Task: estimate the r2SCAN+rVV10 result for the etch step (*C)2CF2 + H(g) → (*C)CHF2 + *C• (H• breaking the C-C back bond; once the site has reacted with 1 F2) on diamond(100)-(2×1) with F on both atoms of every dimer, one each (1.01 nm² supercell).
Answer: net Bader charge on the reacting H atom at the saddle point 0.16 e

Task: estimate the r2SCAN+rVV10 result for the reaction N-H* + N-Si(NH2)3* → (N)2Si(NH2)2* + NH3 (condensation; following N-H* + SiCl4 → N-SiCl3* + HCl and then N-SiCl3* + NH3 → N-SiCl2(NH2)* + HCl and then N-SiCl2(NH2)* + NH3 → N-SiCl(NH2)2* + HCl and then N-SiCl(NH2)2* + NH3 → N-Si(NH2)3* + HCl; the grafted Si is bonded to one NH of the surface) on β-Si3N4(0001) surface with 6.0 NH2/nm² and 6.0 NH/nm² (cell area 1.50 nm²) (remark: charges from the smooth valence density).
Answer: QTAIM charge on the reacting H atom at the transition state 0.53 e and QTAIM charge on the reacting Si atom at the transition state 3.11 e

Task: estimate the r2SCAN+rVV10 result for the reaction O-H* + Ti(OEt)4 → O-Ti(OEt)3* + EtOH (first ligand exchange) on α-cristobalite SiO2(101) surface with 4.9 single silanol groups/nm² (cell area 1.63 nm²) (remark: charges from the smooth valence density).
Answer: QTAIM charge on the reacting H atom at the transition state 0.64 e and QTAIM charge on the reacting Ti atom at the transition state 2.28 e

Task: estimate the r2SCAN+rVV10 result for the reaction C5H5* + H* → CpH (ligand's removal by adsorbed hydrogen; following CpH → C5H5* + H*) on bare Pt(111) surface (1.07 nm² supercell) (remark: its electronic state is in doubt).
Answer: q_Bader of the reacting H atom at the TS 0.04 e

Q: What does r2SCAN+rVV10 give for the reaction O-H* + AlBr3 → O-AlBr2* + HBr (first ligand exchange) on monoclinic HfO2(-111) hydroxylated to 2.3 terminal OH/nm² and 2.3 bridging OH/nm² (cell area 1.31 nm²) (remark: other bonds change too; the saddle covers only part of the step; the saddle may be that of another motion; charges from the smooth valence density)?
A: The QTAIM charge on the reacting H atom at the transition state is 0.66 e, the QTAIM charge on the reacting Al atom at the transition state is 2.35 e and the QTAIM charge on the reacting Br atom at the transition state is -0.76 e.